Calculated properties

AlAu₂Ga₄InLa₂ [No. 25], 1/1 SL
functional: r2SCAN
density: 8.504 g/cm³
mean nearest-neighbour distance: 2.705 angstrom
unit-cell parameter a: 4.383 angstrom
unit cell dimension b: 4.398 angstrom
unit cell dimension c: 11.07 angstrom
mean interatomic distance between indium and its 4 nearest neighbouring atoms: 2.720 angstrom

CoSTe [No. 31]
functional: r2SCAN
density: 6.628 g/cm³
mean nearest-neighbour distance: 2.425 angstrom
unit-cell parameter a: 3.724 angstrom
unit cell dimension b: 4.923 angstrom
unit cell dimension c: 5.975 angstrom
mean interatomic distance between tellurium and its 4 nearest neighbouring atoms: 2.539 angstrom

GeO₂Pt₂Sn [No. 7], 2/2 SL
functional: HSE06
density: 11.37 g/cm³
mean nearest-neighbour distance: 2.035 angstrom
unit-cell parameter a: 11.27 angstrom
unit cell dimension b: 5.655 angstrom
unit cell dimension c: 5.622 angstrom
conventional unit-cell parameter β: 90.00 °

Co₃NiSr₄ [No. 25]
functional: PBEsol
density: 4.940 g/cm³
mean nearest-neighbour distance: 2.595 angstrom
unit-cell parameter a: 4.044 angstrom
unit cell dimension b: 4.525 angstrom
unit cell dimension c: 10.76 angstrom
mean interatomic distance between strontium and its 7 nearest neighbouring atoms: 3.190 angstrom

C₂Ge₂PbSn [No. 44], 1/1 SL
functional: PBEsol
remark: doubtful: the cells may differ in a second way, such as a distortion that only some of them made, so their differences needn't come from the stated change
density: 6.834 g/cm³
mean nearest-neighbour distance: 2.084 angstrom
unit-cell parameter a: 3.294 angstrom
unit cell dimension b: 3.471 angstrom
unit cell dimension c: 21.05 angstrom
mean interatomic distance between tin and its 2 nearest neighbouring atoms: 2.124 angstrom

ZnCdAs4 [P2221], 2 + 2 superlattice
functional: PBEsol
density: 5.817 g/cm³
mean nearest-neighbour distance: 2.500 angstrom
unit-cell parameter a: 4.512 angstrom
unit cell dimension b: 7.845 angstrom
unit cell dimension c: 7.702 angstrom
mean interatomic distance between cadmium and its 4 nearest neighbouring atoms: 2.684 angstrom

Hf2Zr2CuZnGa2 [R3m], 4 + 4 superlattice
functional: r2SCAN
density: 9.367 g/cm³
mean nearest-neighbour distance: 2.819 angstrom
unit-cell parameter a: 4.659 angstrom
unit cell dimension c: 45.71 angstrom
mean interatomic distance between zirconium and its 8 nearest neighbouring atoms: 2.865 angstrom
mean interatomic distance between hafnium and its 8 nearest neighbouring atoms: 2.844 angstrom

AuCdCoTa [No. 119]
functional: PBEsol
density: 14.47 g/cm³
mean nearest-neighbour distance: 2.766 angstrom
unit-cell parameter a: 4.156 angstrom
unit cell dimension c: 7.298 angstrom
mean interatomic distance between gold and its 12 nearest neighbouring atoms: 2.823 angstrom